DFT results

| compound | symmetry | theory | rms displacement of Mn along c at 298 K [Å] | rms displacement of Mn perpendicular to c at 298 K [Å] | rms displacement of C along c at 298 K [Å] | rms displacement of C perpendicular to c at 298 K [Å] | rms displacement of N along c at 298 K [Å] | rms displacement of N perpendicular to c at 298 K [Å] |
|---|---|---|---|---|---|---|---|---|
| manganese(II) carbodiimide (MnCN2) | R-3m | r²SCAN | 0.082 | 0.090 | 0.069 | 0.090 | 0.071 | 0.106 |